DFT results

La8SnBi4Te3 [#166] was studied in r2SCAN+rVV10, where its density of states at the Fermi energy including spin-orbit interaction equals 0.35 per eV per atom.

AcAu3Si [#107] was studied in r²SCAN, where its average partial charge on actinium by Bader partitioning equals 1.90 e, its average partial charge on gold by Bader partitioning equals -0.86 e and its average partial charge on silicon by Bader partitioning equals 0.67 e.

Within r2SCAN+rVV10, HfGeS4 [#36] is found to have an elastic tensor component C11 of 141 GPa, an elastic tensor component C12 of 16.0 GPa, an elastic tensor component C13 of 16.3 GPa, an elastic tensor component C22 of 31.9 GPa, an elastic tensor component C23 of 17.4 GPa and an elastic tensor component C33 of 77.5 GPa.

YPd2Au4 [#139] was studied in r²SCAN, where its d_NN(Pd–Pd) equals 2.68 angstrom, its d_NN(Au–Au) equals 2.77 angstrom and its shortest Y–Au bond length equals 2.95 angstrom.

Within r2SCAN+rVV10, (H3O)2C2O2N8 [#12] is found to have a shortest H–O bond length of 1.01 angstrom, a shortest O–N bond length of 1.29 angstrom, a d_NN(N–N) of 1.30 angstrom and a shortest C–N bond length of 1.34 angstrom.

Within r2SCAN+rVV10, C10H10AuN2S8 [P-1] is found to have an average partial charge on nitrogen by Bader partitioning of -1.25 e, an average partial charge on hydrogen by Bader partitioning of 0.04 e, an average partial charge on gold by Bader partitioning of 0.41 e, an average partial charge on carbon by Bader partitioning of 0.04 e and an average partial charge on sulfur by Bader partitioning of 0.15 e.

Cs2Pm2ZrSe6 [#12] was studied in r2SCAN+rVV10, where its shortest Zr–Se bond length equals 2.73 angstrom, its shortest Pm–Se bond length equals 2.92 angstrom and its shortest Cs–Se bond length equals 3.55 angstrom.

Within r²SCAN, Ca2Ni2In [#15] is found to have an average partial charge on calcium by Bader partitioning of 1.31 e, an average partial charge on nickel by Bader partitioning of -0.98 e and an average partial charge on indium by Bader partitioning of -0.65 e.

Ba3Cu [#123] was studied in r²SCAN, where its ħω_p equals 2.68 eV, its rms electron group velocity at E_F equals 4.33 ×10⁵ m/s, its bulk resistivity × electron mean free path equals 30.7 ×10⁻¹⁶ Ω m², its minimum plasma energy ħω_p equals 2.24 eV, its ħω_p (max) equals 2.87 eV and its ρ × λ (best axis) equals 26.5 ×10⁻¹⁶ Ω m².

Within r²SCAN, Zn3Al7 [C2/m] is found to have an interband imaginary permittivity ε″ at 0.5 eV of 104, an interband imaginary permittivity ε″ at 0.75 eV of 47, an interband imaginary permittivity ε″ at 1 eV of 21, an interband imaginary permittivity ε″ at 1.25 eV of 12, an interband imaginary permittivity ε″ at 1.5 eV of 13 and an interband imaginary permittivity ε″ at 2 eV of 40.

MgAg8Sn2 [#71] was studied in r²SCAN, where its Ag 4d projected DOS at the Fermi level (states/eV per Ag atom) equals 0.046, its Sn 5s projected DOS at the Fermi level (states/eV per Sn atom) equals 0.082 and its Sn 5p projected DOS at the Fermi level (states/eV per Sn atom) equals 0.64.

Within r²SCAN, Mn2P2S7 [#5] is found to have an elastic tensor component C46 of 2.0 GPa.

Within r²SCAN, Zr5NiPb3 [#193] is found to have a ρλ along the worst axis of 45.0 ×10⁻¹⁶ Ω m².

Within r2SCAN+rVV10, C8H24Cl2N2O [#15] is found to have a conduction-band effective mass along b of 0.81 m0 and an electron effective mass along the c axis of 1.0 m0.

Sr3CrSbO7 [#107] was studied in r2SCAN+U, where its formation energy equals -2.7 eV per atom.

Li2AcPuSe4 [#10] was studied in r2SCAN+rVV10, where its electron density-of-states effective mass equals 5.8 m0, its CB effective density of states at 300 K equals 3.5e+20 per cm³, its energy separation to the next conduction band of the same spin equals 0.13 eV, its exchange splitting between the conduction band minima of the two spin channels equals 0.12 eV, its hole mass equals 9.6 m0 and its effective hole mass for density of states calculations equals 6.3 m0.